Simulation summary

When the gas-phase dissociative electron attachment e⁻ + Al(OH)(Me-amd)2 → Al(OH)(Me-amd)⁻ + Me-amd (Me-amd: N,N'-dimethylacetamidinato) is calculated with PBE0-D3(BJ)//ωB97X-D3(BJ) (remark: not checked against measurements), the thermochemical onset at 0 K is 4.15 eV. We ran CCSD(T)//ωB97X-D3(BJ) on the gas-phase dissociative ionization e⁻ + GeF4(NH3) → GeF4 + NH3⁺ + 2 e⁻ (remark: not checked against measurements) and found that its thermochemical onset at 0 K is 10.81 eV. We ran B2GP-PLYP-D3(BJ)//ωB97X-D3(BJ) on the gas-phase ion-pair formation e⁻ + Sc(NMe2)2(OH) → Sc(NMe2)(OH)⁺ + NMe2⁻ + e⁻ (remark: not checked against measurements) and found that its thermochemical onset at 0 K is 8.89 eV. When the gas-phase ion-pair formation e⁻ + W(CO)5(PMe3) → W(CO)5⁻ + PMe3⁺ + e⁻ is calculated with r²SCAN-D4//ωB97X-D3(BJ) (remark: not checked against measurements), the thermochemical onset at 0 K is 7.42 eV. We ran CCSD(T)//ωB97X-D3(BJ) on the gas-phase dissociative ionization e⁻ + AuCl(PMe3) → AuCl⁺ + PMe3 + 2 e⁻ (remark: not checked against measurements) and found that its thermochemical onset at 0 K is 13.52 eV. When the gas-phase dissociative electron attachment e⁻ + ZrPh(OMe)3 → Zr(OMe)3⁻ + Ph is calculated with PBE0-D3(BJ)//ωB97X-D3(BJ) (remark: not checked against measurements), the thermochemical onset at 0 K is 3.19 eV. When the reaction LaCl₃(CO)(g) + e⁻ → LaCl₂(CO)⁺(g) + Cl(g) + 2e⁻ is calculated with ωB97M-V//ωB97X-D3(BJ) (remark: not checked against measurements), the thermochemical onset at 0 K is 11.19 eV. We ran B2GP-PLYP-D3(BJ)//ωB97X-D3(BJ) on the gas-phase dissociative ionization e⁻ + Ni(OH)(dmamp) → Ni(OH) + dmamp⁺ (rearranged) + 2 e⁻ (dmamp: 1-dimethylamino-2-methyl-2-propoxo) (remark: not checked against measurements; spin-contaminated; an electronic state is unsure) and found that its thermochemical onset at 0 K is 9.58 eV. When the gas-phase ion-pair formation e⁻ + SbH2(SMe) → SbH2⁻ + SMe⁺ (rearranged) + e⁻ is calculated with r²SCAN-D4//ωB97X-D3(BJ) (remark: not checked against measurements), the thermochemical onset at 0 K is 8.98 eV. When the gas-phase ion-pair formation e⁻ + YCl3(NHMe2) → YCl3⁻ + HNMe2⁺ + e⁻ is calculated with CCSD(T)//ωB97X-D3(BJ) (remark: not checked against measurements), the thermochemical onset at 0 K is 8.50 eV. When the gas-phase dissociative electron attachment e⁻ + AlMe2(hmds) → AlMe(hmds)⁻ + CH3 (hmds: bis(trimethylsilyl)amido) is calculated with PBE0-D3(BJ)//ωB97X-D3(BJ) (remark: not checked against measurements), the thermochemical onset at 0 K is 2.43 eV. We ran CCSD(T)//ωB97X-D3(BJ) on the gas-phase ion-pair formation e⁻ + Sn(nBu)Cl2 → Sn(nBu)Cl⁺ + Cl⁻ + e⁻ (remark: not checked against measurements) and found that its thermochemical onset at 0 K is 7.00 eV. We ran PBE0-D3(BJ)//ωB97X-D3(BJ) on the gas-phase dissociative ionization e⁻ + V(NtBu)F3 → VF3⁺ + NtBu + 2 e⁻ (remark: not checked against measurements; the double hybrid and the other functionals disagree) and found that its thermochemical onset at 0 K is 13.62 eV. We ran ωB97M-V//ωB97X-D3(BJ) on electron attachment to an isolated La(NCO)₃ molecule with dissociation into neutral La(NCO)₂ and the NCO⁻ anion (remark: not checked against measurements) and found that its thermochemical onset at 0 K is 1.80 eV. When the gas-phase ion-pair formation e⁻ + Cu(MeCp)2 → Cu(MeCp)⁺ + MeCp⁻ + e⁻ is calculated with PBE0-D3(BJ)//ωB97X-D3(BJ) (remark: not checked against measurements), the thermochemical onset at 0 K is 7.78 eV. We ran CCSD(T)//ωB97X-D3(BJ) on the electron-induced heterolysis AlCl₂(OCH₂CF₃) → AlCl₂⁺ + OCH₂CF₃⁻ in the gas phase (remark: not checked against measurements) and found that its thermochemical onset at 0 K is 10.44 eV. We ran CCSD(T)//ωB97X-D3(BJ) on the gas-phase dissociative ionization e⁻ + Mg(NH2)(NHtBu) → Mg(NH2) + NHtBu⁺ (rearranged) + 2 e⁻ (remark: not checked against measurements) and found that its thermochemical onset at 0 K is 8.46 eV. We ran ωB97M-V//ωB97X-D3(BJ) on the gas-phase dissociative electron attachment e⁻ + BPhCl2 → BCl2 + Ph⁻ (remark: not checked against measurements) and found that its thermochemical onset at 0 K is 4.06 eV. We ran PBE0-D3(BJ)//ωB97X-D3(BJ) on the gas-phase dissociative ionization e⁻ + Pt(CO)3(SMe2) → Pt(CO)2(SMe2)⁺ + CO + 2 e⁻ (remark: not checked against measurements) and found that its thermochemical onset at 0 K is 8.16 eV. When the gas-phase dissociative ionization e⁻ + Pt(MeCp)Me2(NH2) → PtMe2(NH2) + MeCp⁺ + 2 e⁻ is calculated with r²SCAN-D4//ωB97X-D3(BJ) (remark: not checked against measurements; a ground state's spin is unsure), the thermochemical onset at 0 K is 10.19 eV. When the gas-phase ion-pair formation e⁻ + Fe(chd)(CO)3 → Fe(CO)3⁻ + chd⁺ + e⁻ (chd: 1,3-cyclohexadiene) is calculated with ωB97M-V//ωB97X-D3(BJ) (remark: not checked against measurements; the double hybrid and the other functionals disagree; a ground state's spin is unsure), the thermochemical onset at 0 K is 8.93 eV. When the gas-phase dissociative ionization e⁻ + Mo(CO)5(NMe3) → Mo(CO)4(NMe3) + CO⁺ + 2 e⁻ is calculated with B2GP-PLYP-D3(BJ)//ωB97X-D3(BJ) (remark: not checked against measurements), the thermochemical onset at 0 K is 15.58 eV. We ran CCSD(T)//ωB97X-D3(BJ) on the gas-phase ion-pair formation e⁻ + Hf(NMe2)(OH)3 → Hf(OH)3⁻ + NMe2⁺ (rearranged) + e⁻ (remark: not checked against measurements) and found that its thermochemical onset at 0 K is 9.18 eV. When the gas-phase ion-pair formation e⁻ + WCl5(NiPr2) → WCl5⁻ + NiPr2⁺ (rearranged) + e⁻ is calculated with r²SCAN-D4//ωB97X-D3(BJ) (remark: not checked against measurements), the thermochemical onset at 0 K is 3.54 eV. We ran r²SCAN-D4//ωB97X-D3(BJ) on the gas-phase dissociative ionization e⁻ + NiMe2(tmeda) → NiMe2⁺ + tmeda + 2 e⁻ (tmeda: tetramethylethylenediamine) (remark: not checked against measurements) and found that its thermochemical onset at 0 K is 9.58 eV. We ran CCSD(T)//ωB97X-D3(BJ) on the gas-phase ion-pair formation e⁻ + AlMe2(CH2tBu) → AlMe(CH2tBu)⁺ + CH3⁻ + e⁻ (remark: not checked against measurements) and found that its thermochemical onset at 0 K is 9.26 eV. When the gas-phase dissociative ionization e⁻ + PhPO3H2 → C6H6O3P⁺ (SMILES [O]P(=O)(O)c1ccccc1) + H + 2 e⁻ (parent molecule: phenylphosphonic acid) is calculated with CCSD(T)//ωB97X-D3(BJ) (remark: not checked against measurements; a ground state's spin is unsure), the thermochemical onset at 0 K is 14.42 eV. When the gas-phase dissociative ionization e⁻ + La(NHMe)3 → La(NHMe)2⁺ (rearranged) + NHMe + 2 e⁻ is calculated with CCSD(T)//ωB97X-D3(BJ) (remark: not checked against measurements), the thermochemical onset at 0 K is 8.34 eV. When the gas-phase dissociative ionization e⁻ + MgCp(NEt2) → Mg(NEt2)⁺ (rearranged) + Cp + 2 e⁻ is calculated with PBE0-D3(BJ)//ωB97X-D3(BJ) (remark: not checked against measurements), the thermochemical onset at 0 K is 10.13 eV. When the gas-phase dissociative ionization e⁻ + ZrH(iPr)3 → ZrH(iPr)2⁺ (rearranged) + iPr + 2 e⁻ is calculated with r²SCAN-D4//ωB97X-D3(BJ) (remark: not checked against measurements), the thermochemical onset at 0 K is 7.70 eV. We ran B2GP-PLYP-D3(BJ)//ωB97X-D3(BJ) on the gas-phase ion-pair formation e⁻ + W(CO)4(py) → W(CO)3(py)⁻ + CO⁺ + e⁻ (py: pyridine) (remark: not checked against measurements) and found that its thermochemical onset at 0 K is 14.27 eV. When the gas-phase dissociative ionization e⁻ + SiCl3(iPr-amd) → SiCl2(iPr-amd) + Cl⁺ + 2 e⁻ (iPr-amd: N,N'-diisopropylacetamidinato) is calculated with PBE0-D3(BJ)//ωB97X-D3(BJ) (remark: not checked against measurements), the thermochemical onset at 0 K is 17.38 eV.